Calculated properties

CoSiSe (space group P2$_1$/c, no. 14) / r²SCAN / shear modulus: 98 GPa / Young's modulus: 237 GPa
MoB-type tungsten monoboride / GGA-PBE / shear modulus: 202 GPa / Young's modulus: 507 GPa; vs experiment: WB (β, orthorhombic Bf CrB-type, Cmcm): Young's modulus = 608 GPa